Computed values

Task: estimate the DFT-r2SCAN result for 1T-palladium diselenide in P-3m1.
Answer: near-Fermi-level density of states (DOS, window half-width ≈ 0.4 eV) 0.372 states/eV per atom

Task: estimate the BEEF-vdW result for Ni3Nb2Ti in P4/mmm.
Answer: near-Fermi-level density of states (DOS, window half-width ≈ 0.4 eV) 1.113 states/eV per atom

Q: What does MACE-MPA-0 (machine-learned potential) give for Ni2FeMgC in P4/mmm ([100] axis strained by -1.5%, remaining dimensions unchanged) (remark: without LO-TO splitting)?
A: The highest-frequency Γ mode without LO–TO splitting is 540 1/cm.

Task: estimate the DFT-r2SCAN result for ZnHg2Be3S6 in P3m1.
Answer: direction-averaged hole mass mh (harmonic mean) 0.603 m0